Simulation summary

an extra H atom in amorphous Ru50Ta50, in one cell, at the highest saddle of the easiest endless path, with nearby atoms Ru 1.74, Ta 1.88, Ta 1.90 Å away | r2SCAN (remark: a learned potential made the glass) | imaginary vibrational frequency of H in the fixed host (lowest of three modes): 535 cm⁻¹ | vibrational frequency of H in the fixed host (middle of three modes): 1410 cm⁻¹ | vibrational frequency of H in the fixed host (highest of three modes): 1713 cm⁻¹
additional H atom in a-WN, in one cell, at the highest saddle of the easiest endless path, with nearby atoms W 1.76, W 1.79, W 1.84, N 2.00 Å away | r2SCAN (remark: a learned potential made the glass) | imaginary vibrational frequency of H in the fixed host (lowest of three modes): 692 cm⁻¹ | vibrational frequency of H in the fixed host (middle of three modes): 1581 cm⁻¹ | vibrational frequency of H in the fixed host (highest of three modes): 1994 cm⁻¹